{"formula": "F on an O site at the (100) twin boundary of monoclinic HfO₂", "case": "charge state +1, one solute atom per 1.10 nm²", "xc": "PBEsol", "remark": "not checked against measurements; no finite-size charge correction", "E_seg,min (from a substitutional site in bulk HfO₂, negative if bound) [eV]": -0.02}